Calculated properties

optB88-vdW//rev-vdW-DF2 predicts that the reaction AlH3(N(CH3)3)* → AlH3* + N(CH3)3* on Al-terminated γ-TiAl(110) precovered with 7.3 Br per nm² (1.37 nm² cell) (remark: the same calculation in rev-vdW-DF2 missed its lab check on clean surfaces' barriers; the layer has a lower arrangement that the search missed; the barrier may be too high, as the path starts above the reactants' lowest state; the saddle has no imaginary mode on a rigid slab; the surface itself rearranges; counts from the reactant's rearranged layer; the top may be too high, as its layer is in a higher form than the reactant's; may include a further rebuilding of the surface; any barrier to entering the layer is left out) has an energy of the transition state relative to the gas-phase reactant of -0.84 eV.
rev-vdW-DF2 gives the dissociation of adsorbed BH3 into adsorbed BH2 and H on F-precovered Mo(321) (10.8 F atoms per nm²) (1.11 nm² cell) (remark: this method missed its lab check on clean surfaces' barriers; any barrier to entering the layer is left out) an energy of the transition state relative to the gas-phase reactant of -1.43 eV.
r2SCAN+rVV10//rev-vdW-DF2 gives the reaction Rh(EtCp)(CO)2* → Rh(cyclo[C(CHCH3)CHCHCHCH])(CO)2* + H* on Rh(111) precovered with 7.6 CO per nm² (1.57 nm² cell) (remark: the same calculation in rev-vdW-DF2 missed its lab check on clean surfaces' barriers; any barrier to entering the layer is left out; the slab's lower magnetic state isn't used) an energy of the transition state relative to the gas-phase reactant of -3.00 eV.
r2SCAN+rVV10//rev-vdW-DF2 gives the reaction HI* → H* + I* on Ir(111) precovered with 2.5 Me-amd per nm² (1.61 nm² cell, Me-amd: N,N'-dimethylacetamidinate) (remark: the same calculation in rev-vdW-DF2 missed its lab check on clean surfaces' barriers; any barrier to entering the layer is left out; the saddle is mainly another motion than the bond's breaking) an energy of the transition state relative to the gas-phase reactant of -0.44 eV.
r2SCAN+rVV10//rev-vdW-DF2 predicts that the reaction Ru(cymene)(chd)* → Ru(chd)* + cymene* on Ru(10-15) precovered with 0.6 cymene per nm² (1.69 nm² cell, chd: 1,3-cyclohexadiene, cymene: p-cymene) (remark: the same calculation in rev-vdW-DF2 missed its lab check on clean surfaces' barriers; the barrier may be far too high, as the path may not begin at the reactant's lowest pose; the search may have missed a lower arrangement of the layer) has an energy of the transition state relative to the gas-phase reactant of -5.03 eV.
optB88-vdW//rev-vdW-DF2 predicts that the reaction Mo(N(CH3)2)4* → Mo(N(CH3)2)3* + N(CH3)2* on Si-terminated tetragonal MoSi2(112) precovered with 4.8 H per nm² (1.65 nm² cell) (remark: the same calculation in rev-vdW-DF2 missed its lab check on clean surfaces' barriers; the saddle has no imaginary mode on a rigid slab; the surface itself rearranges; any barrier to entering the layer is left out) has an energy of the transition state relative to the gas-phase reactant of -2.78 eV.
RPBE//rev-vdW-DF2 gives the reaction SiCl4* → SiCl3* + Cl* on Si-terminated NbSi2(10-12) precovered with 3.3 N(CH3)2 per nm² (1.53 nm² cell) (remark: the search may have missed a lower arrangement of the layer) an energy of the transition state relative to the gas-phase reactant of 2.08 eV and an energy of the transition state less that on the clean surface, both relative to the gas of 1.09 eV.
optB88-vdW//rev-vdW-DF2 predicts that the reaction NiCp2* → Ni(Cp)* + (Cp)* on Ni/Si-terminated NiSi(111) precovered with 2.6 H per nm² (1.54 nm² cell) (remark: the same calculation in rev-vdW-DF2 missed its lab check on clean surfaces' barriers; any barrier to entering the layer is left out; DFT didn't follow the whole path) has an energy of the transition state relative to the gas-phase reactant of -0.07 eV.